PBEsol+D3(BJ) run on Na2CuGaF6 (C2/m), on the lattice of Ag2CuGaF6 finished: lowest optical phonon at the zone centre (negative if imaginary) = -25.40 cm⁻¹, mean electronic relative permittivity = 2.329, long-wavelength refractive index (mean over directions) = 1.526
DFT-r2SCAN run on MgRh2NiC (P4/mmm, #123), biaxially strained by -2.4% in the (110) plane, cell otherwise fixed finished: lowest optical phonon at the zone centre (negative if imaginary) = 67.90 cm⁻¹
DFT (LDA) run on HgZnSn2Sb4 (I-4, #82) finished: lowest optical phonon at the zone centre (negative if imaginary) = 31.82 cm⁻¹
AM05 run on cubic CaF2 finished: lowest optical phonon at the zone centre (negative if imaginary) = 252.0 cm⁻¹
PET-OMAD-S+D3(BJ) (machine-learned potential) run on Hf2TiS5Se (Cm, #8), +3% uniaxial strain parallel to [100] finished: lowest optical phonon at the zone centre (negative if imaginary) = 57.16 cm⁻¹
DFT-r2SCAN run on NiCuSb2 (P-3m1, #164), -1% isotropic strain within the (11-20) plane finished: lowest optical phonon at the zone centre (negative if imaginary) = 111.1 cm⁻¹
DFT-r2SCAN run on Cd3ZnS2Te2 (R3m, #160) finished: lowest optical phonon at the zone centre (negative if imaginary) = 24.24 cm⁻¹
DFT-PBEsol run on orthorhombic AgCNS, biaxially strained by -3% in the (001) plane, cell otherwise fixed finished: lowest optical phonon at the zone centre (negative if imaginary) = 14.43 cm⁻¹, mean electronic relative permittivity = 4.379, long-wavelength refractive index (mean over directions) = 2.093
DFT (LDA) run on YAgGa2Al (I-4m2, #119) finished: lowest optical phonon at the zone centre (negative if imaginary) = 66.20 cm⁻¹
CAM-B3LYP run on AcAgOS (P4/nmm, #129), at the lattice parameters of AcAgOSe finished: lowest optical phonon at the zone centre (negative if imaginary) = 20.76 cm⁻¹
rev-vdW-DF2 run on Sn2PtSSe5 (P3m1, #156), external pressure of 4 GPa finished: lowest optical phonon at the zone centre (negative if imaginary) = 33.16 cm⁻¹
DFT-r2SCAN run on NbTi2Ru3 (P4/mmm, #123) finished: lowest optical phonon at the zone centre (negative if imaginary) = 106.0 cm⁻¹